Computed values

crystal & system & method & remark & result \\
\hline
reaction chd* → cyclo[CH2CHCHCHCHCH]* + H* on Rh(111) precovered with 1.9 acac per nm² & 1.57 nm² cell, acac: acetylacetonate, chd: 1,3-cyclohexadiene & RPBE//rev-vdW-DF2 & any barrier to entering the layer is left out & energy of the transition state relative to the gas-phase reactant 0.44 eV \\
the reaction HCHO* → HCO* + H* on Mo(110) precovered with 1.7 C6H6 per nm² & 1.75 nm² cell & RPBE//rev-vdW-DF2 & any barrier to entering the layer is left out & energy of the transition state relative to the gas-phase reactant -1.03 eV \\
Cl loss from WCl$_5$* to give WCl$_4$* and Cl* on the Si-terminated (112) facet of tetragonal-phase WSi$_2$ already carrying 18.5 W adatoms per nm² & 1.24 nm² surface supercell & RPBE//rev-vdW-DF2 & the layer is metastable; the saddle is mainly another motion than the bond's breaking; further bonds break past the saddle & energy of the transition state relative to the gas-phase reactant -5.93 eV; energy of the transition state less that on the clean surface, both relative to the gas -4.58 eV \\
dissociation of adsorbed Al(CH$_3$)$_2$Cl into Al(CH$_3$)$_2$* and Cl* on Al-terminated Al$_3$Ti(110) bearing 3.6 N(CH$_3$)$_2$ per nm² & 1.4 nm² surface supercell & rev-vdW-DF2 & this method missed its lab check on clean surfaces' barriers; the layer rearranges into a higher form than its reference, and a lower one may exist; any barrier to entering the layer is left out & energy of the transition state relative to the gas-phase reactant -0.17 eV \\
reaction Ru(PhEt)(chd)* → Ru(PhEt)* + chd* on Ru(10-15) precovered with 5.9 O per nm² & 1.69 nm² cell, PhEt: ethylbenzene, chd: 1,3-cyclohexadiene & r²SCAN+rVV10//rev-vdW-DF2 & the same calculation in rev-vdW-DF2 missed its lab check on clean surfaces' barriers; the barrier may be far too high, as the path may not begin at the reactant's lowest pose; the layer rearranges into a higher form than its reference, and a lower one may exist; the search may have missed a lower arrangement of the layer; only an estimate, as no saddle converged & energy of the transition state relative to the gas-phase reactant -2.75 eV; energy of the transition state less that on the clean surface, both relative to the gas 2.95 eV \\
N$_2$H$_4$(ad) → NH$_2$NH(ad) + H(ad) on Cp/Ir(111) (Cp precoverage 1.9 × 10¹⁴ cm⁻²) & 1.61 nm² surface supercell & r²SCAN+rVV10//rev-vdW-DF2 & the same calculation in rev-vdW-DF2 missed its lab check on clean surfaces' barriers; the layer has a lower arrangement that the search missed; any barrier to entering the layer is left out & energy of the transition state relative to the gas-phase reactant -0.80 eV \\
H transfer to the surface (SiH$_3$Cl* → SiH$_2$Cl* + H*) on the Si-terminated CoSi$_2$(111) slab with a preadsorbed Cl layer of 9.9 atoms nm⁻² & 1.12 nm² surface supercell & rev-vdW-DF2 & this method missed its lab check on clean surfaces' barriers; the layer has a lower arrangement that the search missed; the surface itself rearranges; the layer rearranges into a higher form than its reference, and a lower one may exist; may include a further rebuilding of the surface; DFT didn't follow the whole path & energy of the transition state relative to the gas-phase reactant 1.35 eV \\
Al(C$_2$H$_5$)$_3$* → Al(C$_2$H$_5$)$_2$* + C$_2$H$_5$* on Cp-precovered (2.5 nm⁻²) Al/Sc-terminated Al$_3$Sc(111) & 2.03 nm² surface supercell & optB88-vdW//rev-vdW-DF2 & the same calculation in rev-vdW-DF2 missed its lab check on clean surfaces' barriers; any barrier to entering the layer is left out & energy of the transition state relative to the gas-phase reactant -0.86 eV \\
dissociation of adsorbed Si$_3$H$_8$ into SiH$_3$SiH$_2$SiH$_2$* and H* on Si-terminated NiSi$_2$(111) bearing 5.2 CH$_2$CHCH$_2$ per nm² & 1.15 nm² surface supercell & RPBE//rev-vdW-DF2 & the layer has a lower arrangement that the search missed; the surface itself rearranges; the search may have missed a lower arrangement of the layer; the barrier may be too low, as DFT didn't follow the whole path & energy of the transition state relative to the gas-phase reactant 3.42 eV \\
H transfer to the surface (SiH$_3$N(CH$_3$)$_2$* → SiH$_2$N(CH$_3$)$_2$* + H*) on the Si-terminated TaSi$_2$(10$\bar{1}$2) slab with a preadsorbed I layer of 6.5 atoms nm⁻² & 1.53 nm² surface supercell & optB88-vdW//rev-vdW-DF2 & the same calculation in rev-vdW-DF2 missed its lab check on clean surfaces' barriers; the surface itself rearranges; the search may have missed a lower arrangement of the layer & energy of the transition state relative to the gas-phase reactant 1.50 eV \\
the reaction SiH3N(CH3)2* → N(CH3)2* + SiH3* on Si-terminated PtSi(011) (axes b < a < c) precovered with 3.8 PF3 per nm² & 1.58 nm² cell & optB88-vdW//rev-vdW-DF2 & the same calculation in rev-vdW-DF2 missed its lab check on clean surfaces' barriers; the barrier may be far too high, as the path may not begin at the reactant's lowest pose; counts from the reactant's rearranged layer; the top may be too high, as its layer is in a higher form than the reactant's; any barrier to entering the layer is left out & energy of the transition state relative to the gas-phase reactant -0.31 eV \\
reaction Ni(CH2CHCH2)(Cp)* → Ni(Cp)* + CH2CHCH2* on Al/Ni-terminated NiAl(110) precovered with 5.3 CH3 per nm² & 0.94 nm² surface supercell & RPBE//rev-vdW-DF2 & DFT didn't follow the whole path & energy of the transition state relative to the gas-phase reactant 2.06 eV \\
C54-TiSi$_2$(111) surface step SiH$_2$Cl$_2$(a) → SiH$_2$Cl(a) + Cl(a) (Si-terminated, 3.7 N(CH$_3$)$_2$/nm² preadsorbed) & 1.36 nm² surface supercell & rev-vdW-DF2 & this method missed its lab check on clean surfaces' barriers; the layer rearranges into a higher form than its reference, and a lower one may exist; any barrier to entering the layer is left out & energy of the transition state relative to the gas-phase reactant 0.64 eV \\
O loss from MoOCl$_4$* to give MoCl$_4$* and O* on the Si-terminated (112) facet of tetragonal-phase MoSi$_2$ already carrying 5.6 I adatoms per nm² & 1.24 nm² surface supercell & RPBE//rev-vdW-DF2 & the barrier may be too high, as the path starts above the reactants' lowest state; the surface itself rearranges; the layer rearranges into a higher form than its reference, and a lower one may exist; the search may have missed a lower arrangement of the layer; any barrier to entering the layer is left out & energy of the transition state relative to the gas-phase reactant 3.07 eV \\
RuCl4* → RuCl3* + Cl* on Al-terminated RuAl(100) with 14.9 Al/nm² preadsorbed & cell cross-section 1.07 nm^2 & r²SCAN+rVV10//rev-vdW-DF2 & the same calculation in rev-vdW-DF2 missed its lab check on clean surfaces' barriers; the saddle has no imaginary mode on a rigid slab; the layer is metastable; the saddle is mainly another motion than the bond's breaking; may be bound too weakly, as this method favours another spin & energy of the transition state relative to the gas-phase reactant -6.14 eV; energy of the transition state less that on the clean surface, both relative to the gas 0.33 eV \\
reaction HCl* → Cl* + H* on Al-terminated Al$_3$Ta(110) precovered with 8.6 Cl per nm² & 1.4 nm² surface supercell & r²SCAN+rVV10//rev-vdW-DF2 & the same calculation in rev-vdW-DF2 missed its lab check on clean surfaces' barriers; the layer has a lower arrangement that the search missed; the surface itself rearranges; may include a further rebuilding of the surface & energy of the transition state relative to the gas-phase reactant 0.48 eV; energy of the transition state less that on the clean surface, both relative to the gas 0.60 eV \\
elementary step IrF$_6$* → IrF$_5$* + F* on the Cl-precovered (7.6 per nm²) Si-terminated IrSi(011) surface, axes b < a < c & 1.57 nm² surface supercell & r²SCAN+rVV10//rev-vdW-DF2 & the same calculation in rev-vdW-DF2 missed its lab check on clean surfaces' barriers; the barrier may be too high, as the path starts above the reactants' lowest state; the layer rearranges into a higher form than its reference, and a lower one may exist; any barrier to entering the layer is left out; the saddle is mainly another motion than the bond's breaking & energy of the transition state relative to the gas-phase reactant -2.44 eV \\